Calculated properties

## Nb4Co5NiAl2 in Amm2, no. 38
HSE06 results
DOS within ~0.4 eV of E_F: 0.665 states/eV per atom

## Co8Pt in I4/mmm, no. 139, neutral Co vacancy defect (Vac(Co)) (next to 10 Co and 2 Pt), 27-atom simulation cell
HSE06 results
remark: doubtful: the cells may be in different spin or electronic states, so their differences needn't come from the stated change
DOS within ~0.4 eV of E_F: 0.288 states/eV per atom
spin polarization near the Fermi level: -34.33 %
net magnetic moment of the simulation cell (spin only): 46.33 μB
highest spin moment of any atom: 2.240 μB

## RuRh2Ga3 in P-3m1, Au substituting for Ru, 25% Au
PBEsol results
DOS within ~0.4 eV of E_F: 0.339 states/eV per atom

## ZrNi2Si2 in I4/mmm, no. 139, substitutional Al on the Ni site (Al(Ni)), 1 out of 10
HSE06 results
DOS within ~0.4 eV of E_F: 0.320 states/eV per atom

## Hf2GaC in R-3m, no. 166, neutral C vacancy defect (Vac(C)), 28-atom simulation cell
HISS results
DOS within ~0.4 eV of E_F: 0.268 states/eV per atom

## TaNbMoP3 in P3m1, no. 156, substitutional N on the P site (N(P)) (next to 3 Nb and 3 Ta), 1 out of 12
LAK results
DOS within ~0.4 eV of E_F: 0.338 states/eV per atom

## Sr2Au in I4/mcm, no. 140, substitutional Cu on the Au site (Cu(Au)), 1 out of 8
PBEsol results
DOS within ~0.4 eV of E_F: 0.794 states/eV per atom

## Sc4AgZn in P4/mmm, Al substituting for Zn, 1 in 4
HISS results
DOS within ~0.4 eV of E_F: 0.893 states/eV per atom